Simulation summary

## potassium thallium rhodium fluoride (KTl2Rh3F12) (space group #166)
r2SCAN results
shortest Rh–F bond length: 1.97 angstrom
shortest Tl–F bond length: 2.53 angstrom
shortest K–F bond length: 2.70 angstrom

## BaLaZnNbO6 (space group #1)
r2SCAN results
shortest Nb–O bond length: 1.97 angstrom
shortest Zn–O bond length: 2.09 angstrom
shortest La–O bond length: 2.44 angstrom
shortest Ba–O bond length: 2.63 angstrom

## La2MnRh2 intermetallic (space group #71)
r2SCAN results
shortest Mn–Rh bond length: 2.61 angstrom
shortest La–Rh bond length: 3.02 angstrom

## C6H8N10O10 (space group #2)
r²SCAN+rVV10 results
shortest H–N bond length: 1.02 angstrom
shortest O–N bond length: 1.23 angstrom
shortest C–N bond length: 1.30 angstrom
shortest C–O bond length: 1.35 angstrom

## CrFe14Al (space group P4/mmm)
r2SCAN results
shortest Fe–Fe distance: 2.46 angstrom
shortest Cr–Fe bond length: 2.50 angstrom
shortest Fe–Al bond length: 2.51 angstrom

## SrAu5Sn2 intermetallic (space group #71)
r2SCAN results
shortest Au–Sn bond length: 2.67 angstrom
shortest Sr–Au bond length: 3.45 angstrom

## Sc2MgGeC (space group P4/mmm)
r2SCAN results
shortest Mg–C bond length: 2.12 angstrom
shortest Sc–C bond length: 2.23 angstrom
shortest Sc–Ge bond length: 3.08 angstrom

## Y4N2Te2Se (space group #12)
r2SCAN results
shortest Y–N bond length: 2.10 angstrom
shortest Y–Se bond length: 2.87 angstrom
shortest Y–Te bond length: 3.13 angstrom